{"compound": "amorphous InGaZnO_x (In/Ga/Zn molar ratio 5/1/6)", "system": "O atom (bonded to 1 In, 1 Ga and 2 Zn at 1.89 to 2.27 Å), melt-quench model no. 6, without defects", "method": "r2SCAN with semicore states", "remark": "such values missed their lab check; a learned potential made the glass", "¹⁷O quadrupole coupling C_Q (eQV_zz/h) [MHz]": -2.71}
{"compound": "amorphous HfO2 with a surface fluorine density of 6.7 nm⁻²", "system": "F atom (bonded to Cl; F-Cl 1.70 Å) of intact adsorbed ClF3, coverage 0.84 × 10¹⁴ cm⁻²", "method": "HSE06 ΔSCF on r2SCAN+rVV10 geometries", "remark": "its lab check passed, but had no case like this; one small patch, and a learned potential made the glass; the surface is metastable, as it has a lower form; partly dissociated, with a bond stretched by over 18%; at best metastable, as a reacted form is lower; less sure, as electrons probably drifted into a level that the hole pulls down", "E_B(F 1s) (adsorbate-free surface E_vac = 0, calibrated to one experimental line) [eV]": 690.53}
{"compound": "θ-TaN(0001), with a full layer of NH in the places of the next N", "system": "N atom (in C6H18HfN3; bonded to 2 C and Hf; accepting an H bond from N; one of 3 alike) of the adsorbed product of the step N-H* + Hf(NMe2)4 → N-Hf(NMe2)3* + HNMe2, coverage 1.12 × 10¹⁴ cm⁻²", "method": "RPBE ΔSCF on r2SCAN+rVV10 geometries", "remark": "not checked against measurements; an idealized termination; the program warned about the relaxation's electronic state; the slab is probably too thin, so it may be 0.4 eV off; the product may have lower forms", "BE(N 1s) + Φ(adsorbate-free surface) − BE(N 1s, N bonded to 2 C and Hf in Hf(NMe2)4 gas) [eV]": -2.62}
{"compound": "Ge4SeS3", "space_group": "P-1", "system": "interstitial Si, an ordered alloy", "method": "r2SCAN+rVV10 with HSE06 band edges", "remark": "a lower state may be missing", "zero-phonon line energy E_ZPL for capture of a hole by the defect with charge +1 [eV]": 0.87, "E_rel (h⁺ capture at q = +1) [eV]": 0.42, "average vibrational quantum for hole capture by a center of charge +1 [meV]": 21, "lower bound on the Huang–Rhys factor S for hole capture in charge state +1": 20.0, "classical NMP hole-capture barrier (initial charge state +1) [eV]": 0.13, "300 K emission peak width (FWHM) for capture of a VBM hole by the +1 charge state [eV]": 0.35}
{"compound": "an isolated pair of neutral Tc and Cd atoms", "system": "lowest electronic state found, head-on collision, by centre-of-mass energy", "method": "scalar-relativistic CCSD(T)", "remark": "not checked against measurements", "distance of closest approach at 1 eV [Å]": 2.305, "distance of closest approach at 3 eV [Å]": 2.078, "distance of closest approach at 10 eV [Å]": 1.781, "distance of closest approach at 30 eV [Å]": 1.500, "distance of closest approach at 100 eV [Å]": 1.187, "distance of closest approach at 300 eV [Å]": 0.932}
{"compound": "a-InGaZnO4 (cooling rate 3 K/ps)", "system": "O atom (bonded to 2 Ga and 1 Zn; 2.50 Å from the defect) at an O vacancy holding one H (charge -1; as H on metal; the missing O was bonded to 3 Ga; nearest metals Ga at 1.7 Å, Ga at 2.0 Å, Ga at 2.2 Å, Ga at 3.0 Å and Zn at 3.3 Å)", "method": "r2SCAN meta-GGA", "remark": "not checked against measurements; a learned potential made the glass; metals trap two of the electrons, and in HSE06 such forms are almost never as stable as charge +1; without the cell's charged background, about 0.2 eV higher per unit of positive charge; with the core hole its sign may differ", "O 1s binding energy shift in the initial-state approximation, relative to the O mean in the pristine film [eV]": 0.10, "initial-state contribution to the O 1s binding energy shift, referenced to the same atom with no defect present [eV]": -0.14}
{"compound": "an O vacancy holding one H in amorphous Sn-Zn oxide (Sn:Zn = 2:1)", "system": "6 sampled sites that can trap electrons, Fermi level at the conduction band minimum", "method": "HSE06 (relaxed in HSE06)", "remark": "a learned potential made the glass; not checked against measurements", "fraction of sites with stable charge state +1 [%]": 100}
{"compound": "amorphous Al2O3 with 7.2 OH per nm²", "system": "intact adsorbed Zr(NMe2)4, coverage 0.45 per nm²", "method": "r2SCAN on r2SCAN+rVV10 geometries", "remark": "one small patch, and a learned potential made the glass; the surface is metastable, as it has a lower form; at best metastable, as a reacted form is lower", "adsorbate-induced VL shift vs. the surface before adsorption [eV]": -0.36}
{"compound": "gas-phase reaction Hf(CH3O)(MeCp)2(CH3) + HOSiH2OSiH2OH → Hf(OSiH2OSiH2OH)(MeCp)2(CH3) + CH3OH", "system": "second reactant: a molecular model of a pair of neighbouring silanols; surface modeled: silica", "method": "ωB97X-D3(BJ)", "length of the newly formed H–O bond in the first product [Å]": 0.97, "H-O Mayer BO (bond formed, product 1)": 0.89}
{"compound": "surface reaction SiHN(CH3)2_ads → SiN(CH3)2_ads + H_ads on CoSi2(110), Co/Si termination", "method": "RPBE//rev-vdW-DF2", "remark": "not checked against measurements", "ΔE_rxn (species adsorbed separately) [eV]": -0.34}
{"compound": "gaseous ScH(OiPr)2", "system": "name: hydridodiisopropoxoscandium", "method": "PBE0-D3(BJ)//ωB97X-D3(BJ)", "remark": "not checked against measurements", "vertical IE [eV]": 8.83, "first adiabatic ionization energy (cation relaxes to a rearranged structure) [eV]": 7.20, "vertical EA [eV]": 0.28, "adiabatic electron affinity [eV]": 0.50, "negative-ion vertical detachment energy [eV]": 0.68}
{"compound": "Pb2ZrTiO6", "space_group": "R3m", "system": "Ir on Ti's site", "method": "DD-RSH-CAM", "d_min(Ir–O), q = +1 [Å]": 1.82, "Δr(Ir) from the lattice site, q = +1 [Å]": 0.16, "d_min(Ir–O), q = 0 [Å]": 1.97, "Δr(Ir) from the lattice site, q = 0 [Å]": 0.15, "d_min(Ir–O), q = -1 [Å]": 2.03, "Δr(Ir) from the lattice site, q = -1 [Å]": 0.16}
{"compound": "gallium nitride", "system": "substitutional iridium on the gallium site, charge 0, spin 1, about Cs symmetry, nucleus: Ga with 4 N at 1.91 to 1.95 Å, 3.25 Å from the atom with the most spin, mean of 2 alike", "method": "r2SCAN on HSE06 geometries", "⁶⁹Ga quadrupole coupling constant [MHz]": -4.66, "local spin population from Voronoi analysis [electrons]": 0.016}
{"compound": "polar orthorhombic (Pca21) HfO2 with Lu on 6.25% of the cation sites and compensating vacancies on 1.56% of the O sites", "system": "(001) film at +2% biaxial strain, one quasi-random Hf30Lu2O63 cell", "method": "r2SCAN+rVV10", "effective coordination number around Lu": 6.3, "mean Lu bond length [Å]": 2.232, "effective coordination number around Hf": 6.6, "mean Hf bond length [Å]": 2.141, "effective coordination number around O": 3.3, "mean O bond length [Å]": 2.145}
{"compound": "monoclinic ZrO2", "space_group": "P21/c", "system": "Nb on Zr's site next to Sc on Zr's site, charge +1, spin 1/2, about C1 symmetry", "method": "PBEsol on HSE06 geometries", "remark": "a lower, rearranged state exists", "total niobium spin population [electrons]": 0.00, "total oxygen spin population [electrons]": 1.05, "total scandium spin population [electrons]": -0.01, "total zirconium spin population [electrons]": -0.04}
{"compound": "indium gallium oxide (amorphous, 1 In per 5 Ga)", "system": "O atom (bonded to 3 Ga; 3.06 Å from the defect) at an O vacancy (charge 0; the missing O was bonded to 1 In and 2 Ga; nearest metals Ga at 1.5 Å, In at 1.8 Å, Ga at 2.3 Å, Ga at 3.2 Å and Ga at 3.4 Å)", "method": "HSE06 on r2SCAN geometries", "remark": "such values missed their lab check; a learned potential made the glass", "¹⁷O quadrupole coupling C_Q (eQV_zz/h) [MHz]": 5.55}
{"compound": "tetragonal (P42/nmc) phase of ZrO2 doped with Tm on 12.5% of cation sites, with 3.12% of the O sites vacant for charge compensation", "system": "no applied stress, one SQS realization with cell contents Zr28Tm4O62", "method": "HSE06 on r2SCAN+rVV10 geometries", "remark": "not checked against measurements; 4f levels left out", "computed band gap (counting any defect levels) [eV]": 5.57}
{"compound": "an extra Ag atom in amorphous W50Si20N30", "system": "relaxed from the largest voids, mean over sites", "method": "r2SCAN meta-GGA", "remark": "not checked against measurements; a learned potential made the glass; the glass settled further at some sites", "incorporation energy with respect to bulk Ag [eV]": 1.76}
{"compound": "a-SiO2 surface at a coverage of 4.1 OH/nm²", "system": "band of the symmetric C-H stretch of CH3 bonded to O (one mode per cell) at the reacting site after the step O-H* + SiMe3(OMe) → O-SiMe2(OMe)* + CH4, 1.5 nm² surface cell", "method": "DFT (PBEsol)", "remark": "not checked against measurements; one small patch, and a learned potential made the glass; the product may have lower forms", "IR intensity per cell from the dynamic dipole normal to the surface [km/mol]": 6.5}
{"compound": "interstitial-type O defect near the boundary of non-crystalline HfO2 on non-crystalline InGaZnO4", "system": "depth of 4.5 Å in amorphous InGaZnO4 from interface 2, 2 O neighbor(s) in charge state +2, 1 In and 2 Zn neighbor(s) in charge state -2", "method": "HSE06 hybrid DFT", "remark": "one site in one model", "total spin magnetic moment (q = +2) [μ_B]": 0.00, "nearest-neighbor distance of the O atom, to O, charge state +2 [Å]": 1.401, "Q(O) from IAO analysis, charge state +2 [e]": -0.01}
{"compound": "Ge(100)(2×1)-H (one H atop each dimer atom) with 1.6 Cl per nm² substituted for H", "system": "1.28 nm² supercell", "method": "r2SCAN+rVV10", "remark": "from a provisional projection", "avg. ICOHP (Ge–Ge back bonds, intact), before modification, surface Ge binding 1 added Cl [eV]": -5.08, "mean ICOHP of the intact Ge–Ge back bonds after modification, for surface Ge bonded to 1 added Cl [eV]": -5.03}
{"compound": "pristine (111) facet of Rh", "system": "ordered monolayer of the sulfonic acid C8H18O3S (R-SO3H → RSO3* + ½ H2, R = octyl), coverage 4.02 molecules nm⁻², 1 per surface cell", "method": "optB88-vdW on rev-vdW-DF2 geometries", "remark": "not checked against measurements; noisy by about 0.05 eV", "φ (uncoated substrate) [eV]": 5.46}
{"compound": "MoO2F2* → MoOF2* + O* on Mo(110) precovered with 10.7 NH/nm²", "system": "supercell area of 1.12 nm²", "method": "optB88-vdW//rev-vdW-DF2", "remark": "the same calculation in rev-vdW-DF2 missed its lab check on clean surfaces' barriers; the barrier may be too high, as the path starts above the reactants' lowest state; the saddle has no imaginary mode on a rigid slab; the layer rearranges into a higher form than its reference, and a lower one may exist; the saddle is mainly another motion than the bond's breaking", "apparent activation barrier, referenced to the gas-phase reactant [eV]": -2.01}
{"compound": "Si4O5N2-covered Si(001)", "system": "Si atom (bonded to 1 F at 1.62 Å and 3 Si at 2.34 to 2.46 Å; bonded to the added F; 1.2 Å into the Si from the interface) at an O vacancy with added 2 F (charge 0; 1.5 Å into the amorphous Si4O5N2 from the interface) in a stack", "method": "PBEsol ΔSCF on HSE06 geometries", "remark": "atoms' shifts narrowly missed their lab check; one small model of the interface; the frozen core made Si's shifts 12% too large in test molecules", "Si 2p XPS chemical shift from the mean binding energy inside the defect-free silicon [eV]": 1.07, "Si 2p ΔBE (initial-state part, ref. mean BE inside the Si without the defect) [eV]": 0.77, "final-state relaxation part of the Si 2p chemical shift vs. the average line inside defect-free silicon [eV]": 0.30}